DFT results

1. Ni<sub>2</sub>Ti<sub>3</sub>Zn<sub>3</sub> (P-62m, hexagonal): MACE-MPA-0 (machine-learned potential) lowest optical phonon at the zone centre (negative if imaginary) 107.2 cm⁻¹